compound & space group & system & theory & remark & result \\
\hline
Ba2NiSbO6 & Fm-3m & - & DFT-r2SCAN & - & density of states within about 0.4 eV of the Fermi level 0.190 states/eV per atom \\
Pt$_{5}$S$_{4}$Se$_{6}$ & P$\bar{3}$m1, no. 164 & neutral Se vacancy (site 3 of 3), pure-element reservoirs, 60-atom supercell & r²SCAN-L & doubtful: it includes the strain energy of another functional's geometry & formation energy 1.6 eV \\
Hg$_{2}$Zn$_{2}$S$_{3}$Se & Cm, no. 8 & I on the Se site, 1 of 4 replaced & DFT-PBEsol & - & substitution energy 0.8 eV \\
CoPd$_{3}$ & P4/mmm, no. 123 & Zn on the Pd site (next to 12 Pd), 1 of 24 replaced & PBEsol+DMFT & - & largest lasting moment of a d shell in the paramagnet 1.869 μB; largest instantaneous moment of a d shell 2.002 μB \\
(10$\bar{1}$0) V$_{2}$Mo$_{3}$Cr$_{4}$ surface & P$\bar{3}$m1, no. 164 & slab thickness = 10.9 Å & r²SCAN+rVV10 & - & work function 4.1 eV \\
Ti$_{3}$GeN & Cmcm, no. 63 & neutral Ti vacancy (15-fold site), pure-element reservoirs, 30-atom supercell & DFT-HSE06 & doubtful: it includes the strain energy of another functional's geometry & formation energy 3.4 eV \\
CoAl$_{12}$ & Im$\bar{3}$, no. 204 & - & DFT-PBEsol & - & lowest optical phonon at the zone centre (negative if imaginary) 143.1 cm⁻¹ \\
(0001) rhombohedral neodymium oxyfluoride surface & - & slab thickness = 19.5 Å & PET-OMat-S+D3(BJ) (machine-learned potential) & - & surface energy 1.2 J/m2 \\
FrCs$_{3}$H$_{4}$O$_{4}$ & P1, no. 1 & - & DFT-r2SCAN & - & bulk modulus 21 GPa \\
Zr8Cr2FePt & C222 & - & DFT-PBEsol & - & magnetic moment 0.1 μB/atom \\
WIr$_{2}$Rh & Amm2, no. 38 & Ag on the Ir site (site 2 of 3), 1 of 16 replaced & r²SCAN+SOC & - & density of states within about 0.4 eV of the Fermi level 0.602 states/eV per atom \\
TiPt$_{4}$S$_{4}$Se$_{6}$ & P3m1, no. 156 & neutral Pt on the Se site (site 3 of 6), pure-element reservoirs, 45-atom supercell & r²SCAN+D3(BJ) & - & formation energy 1.0 eV \\